First-principles data

3C-SiC [F-43m] ((001) plane strained biaxially by +2%, remaining dimensions unchanged) was studied in Tersoff (force field), where its E_strained − E_unstrained equals 13.10 meV per atom and its mean in-plane stress (negative in compression) equals 9.724 GPa.